DFT results

1. tetragonal TiTaN$_{2}$ in #141, interstitial O atom, most stable interstitial site, O with 2 Ti + 2 Ta + 4 N neighbours, relative to gas-phase O$_{2}$: RPBE on rescaled r²SCAN geometries (remark: not checked against measurements; the real crystal is probably full of vacancies, unlike this ideal one) E$_{sol}$ (no ZPE) 1.41 eV, solution energy including r2SCAN zero-point energy 1.48 eV
2. reaction SiHOC(CH$_{3}$)(CHC(CH$_{3}$)(O))* → acac* + SiH* on Sc/Si-terminated ScSi(010) (axes c < a < b), acac: acetylacetonate: r²SCAN+rVV10//rev-vdW-DF2 (remark: the same calculation in rev-vdW-DF2 missed its lab check) E$_{a}$ from the adsorbed reactant 0.42 eV
3. amorphous In-Ga-Zn oxide (In:Ga:Zn = 10:1:1), Zn atom (bonded to 4 O; 3.20 Å from the defect) at interstitial H (charge -1; as H on metal; nearest metals Ga at 1.6 Å, In at 2.9 Å, In at 3.1 Å, Zn at 3.2 Å and In at 3.3 Å): r2SCAN (remark: such values missed their lab check; a learned potential made the glass; the structure isn't a minimum in HSE06; usually not the lowest form at this charge) ⁶⁷Zn NMR quadrupolar coupling parameter C_Q 25.4 MHz, quadrupolar asymmetry parameter η$_{Q}$ 0.73
4. missing oxygen atom near the interface of o-Hf$_{0.5}$Zr$_{0.5}$O$_{2}$(100) on a-SiO$_{2}$, in orthorhombic Hf$_{0.5}$Zr$_{0.5}$O$_{2}$, 1.8 Å from interface 2: HISS (remark: one site in one model; a metastable level in HSE06; the same calculation in HSE06 missed its lab check) (0/-1) charge transition level above the VBM of orthorhombic Hf$_{0.5}$Zr$_{0.5}$O$_{2}$ 5.80 eV, (-1/-2) charge transition level above the VBM of orthorhombic Hf$_{0.5}$Zr$_{0.5}$O$_{2}$ 5.73 eV